DFT results

When AuK$_{2}$As (Cmcm, No. 63) is calculated with r2SCAN+rVV10, the electron DOS effective mass is 0.42 mₑ, the effective DOS N$_{c}$ (T = 300 K) is 6.8e+18 cm^-3, the energy difference between the first and second conduction bands is 0.50 eV, the hole effective mass is 2.4 mₑ, the m*$_{DOS}$,h is 3.4 mₑ and the effective DOS N$_{v}$ (T = 300 K) is 1.6e+20 cm^-3.

We ran r2SCAN on LuBaF$_{5}$ (C2/c, No. 15) and found that its electron DOS effective mass is 0.58 mₑ, its effective DOS N$_{c}$ (T = 300 K) is 1.1e+19 cm^-3, its energy difference between the first and second conduction bands is 0.61 eV, its hole effective mass is 31 mₑ, its m*$_{DOS}$,h is 21 mₑ and its effective DOS N$_{v}$ (T = 300 K) is 2.4e+21 cm^-3.